compound	symmetry	case	method	remark	result
(10-10)-oriented Au1 Bi1 surface	#194	film thickness 15.9 Å	r²SCAN	-	γ_surf 0.5 J m⁻²
Cd2HgO3	R-3m	-	HSE06	-	computed E_gap 1.4 eV
Al1 Ca1 Cu2	#194	-	N12	doubtful: it includes the strain energy of another functional's geometry	ΔH_f -0.2 eV atom⁻¹
(10-10)-oriented Ag3 In1 Mg2 surface	#164	film thickness 8.1 Å	HSE06	doubtful	DOS within ~0.2 eV of E_F 0.261 states/eV per atom